First-principles data

SSe6TeZr4 (P3m1, #156); rVV10; bulk modulus: 35 GPa
Ga2SiGeO6 (P31m); DFT-PBEsol; hole eff. mass (directional harmonic avg.): 0.981 mₑ
Cu2CdSnSeTe3 (Cm); DFT (LDA); DOS near EF (about ±0.2 eV): 0.078 states/eV per atom
In4NSb3 (R3m, #160), under 1.5 GPa; DFT-r2SCAN; cell volume per atom: 29.2 Å³ per atom